{"compound": "Si2C3", "space_group": "I-4m2", "system": "at 5 GPa", "method": "GFN1-xTB (tight binding)", "cell volume per atom [Å³/atom]": 9.8}
{"compound": "ZrAgAl", "space_group": "P-6m2", "method": "GGA-PBEsol", "cell volume per atom [Å³/atom]": 18.2}